Simulation summary

* ordered Ba0.2Ca0.8Te (100) [C2/m], 13.1 Å film: r²SCAN calculated electronic band gap 1.62 eV
* NiAuSn2 [Pmmn], (100) surface, 7.7 Å film: r²SCAN work function φ 4.46 eV
* ordered Mg0.5Hg0.5O [R-3m], Hg-site Bi (Bi_{Hg}), 1 in 13: optB88-vdW (remark: doubtful: the moment doesn't fit the electron count, so bands are partly filled on this k-mesh) total spin magnetic moment of the cell 0.754 μ_B, largest atomic spin magnetic moment 0.295 μ_B
* Li2PbF6 (11-20) [P-31m], 10.1 Å film: LDA E_vac − E_VBM 7.78 eV
* Ga4NP2Sb [Pmm2], neutral vacant Sb site (Va_{Sb}), 32-atom cell: r²SCAN N(E) within ~0.4 eV of EF 0.141 states/eV per atom
* SrCo2Ga2 (100) [I4/mmm], 8.3 Å film: HISS calculated electronic band gap 0.00 eV
* ScZn2 [P6/mmm], (11-20) surface, 8.6 Å film: r²SCAN N(E) within ~0.2 eV of EF 1.035 states/eV per atom
* BaSr2CaS4 [Cmmm]: PET-OMat-S (machine-learned potential) atomic volume 28.1 Å³ per atom
* Si4CSn3 [Cm]: HSE06 E_form 0.37 eV per atom
* 6H-Ba4Ta2O9 [P63/m], Ta-site Cd (Cd_{Ta}), 1 in 4: PBEsol+SOC total spin magnetic moment of the cell 2.996 μ_B, largest atomic spin magnetic moment 0.501 μ_B, largest orbital moment magnitude on any atom 0.024 μ_B
* Zn2ZrTiSn2O10 [Cm]: r²SCAN atomic volume 12.8 Å³ per atom
* ZrPt2Se5Te [Cm], ultrathin sheet, 3 layers: HSE06+D3 (remark: doubtful) E_vac − E_VBM 5.16 eV
* PtPd9Au2 [P4/mmm], Pd-site In (In_{Pd}) (site 2 of 4), 1 in 18: mTASK N(E) within ~0.4 eV of EF 1.164 states/eV per atom
* Y2RuNi [P4/mmm], Ca substituting for Y, 1 in 16: r²SCAN substitution energy E_sub 1.16 eV
* GaPbIO6 (11-20) [P312], 10.3 Å film: r²SCAN E_vac − E_CBM 4.98 eV
* TiNb10 [C2/m], (001) surface, 6.2 Å film: HISS work function φ 3.75 eV
* Ag3In [I4/mmm]: r²SCAN lattice parameter a 4.196 angstrom, c-axis length 8.330 angstrom
* Na8Mo2N4S3O [P1]: HSE06 atomic volume 19.3 Å³ per atom
* Ca2LaSbO6 [P21/c]: PBEsol atomic volume 13.9 Å³ per atom
* LiBSe2 [I-42d]: HSE06 atomic volume 17.6 Å³ per atom
* MgV2ZrO6 [R3], neutral interstitial F (F_{i}), 40-atom cell, from the pure elements: PBEsol defect formation enthalpy ΔHf -2.25 eV
* PbSnSTe (010) [P21/m], 4.3 Å film: r²SCAN E_vac − E_VBM 4.87 eV
* BaSrS2O8 [P-3m1], Cl substituting for O (1-fold site), 1 in 24: LDA total spin magnetic moment of the cell 1 μ_B, largest atomic spin magnetic moment 0.247 μ_B
* LaRhBN [P4/nmm], La-site Y (Y_{La}), 1 in 8: PBEsol N(E) within ~0.4 eV of EF 0.217 states/eV per atom
* La4YAu5 [P4/mmm]: WC N(E) within ~0.2 eV of EF 0.865 states/eV per atom
* Bi3SbSe8 [P1]: PET-MAD-S 1.6+D3(BJ) (machine-learned potential) bulk modulus 24 GPa
* Mg4Au3Ga (110) [P4/mmm], 6.9 Å film: HSE06 (remark: doubtful: it includes the strain energy of another functional's geometry) surface energy σ 0.81 J/m^2
* Ba4Bi2O [P21/m]: HSE06 calculated widest gap in the density of states around EF 0.949 eV, calculated HOMO-LUMO energy gap ΔEHL 0.949 eV
* Ca5Ga3 [Fmmm], Ca-site Ba (Ba_{Ca}) (4-fold site), 1 in 20: PBEsol substitution energy E_sub 0.33 eV
* Ag6Cu [R-3]: PET-OMAD-S (machine-learned potential) lowest optical phonon frequency at Γ (imaginary shown as negative) 94.04 1/cm
* SrAu3Sn3 (010) [Pmmn], 11.2 Å film: SOGGA N(E) within ~0.2 eV of EF 0.369 states/eV per atom
* Zr5Si3 [P-31m], Al substituting for Si, 1 in 18: HSE06 N(E) within ~0.4 eV of EF 0.371 states/eV per atom